{"compound": "Rh14SiGe", "space_group": "Fmm2", "method": "r2SCAN+rVV10", "remark": "doubtful: it includes the strain energy of another functional's geometry", "energy of mixing from Rh7Ge and Rh7Si in the Pmm2 structure [meV/atom]": -0.498}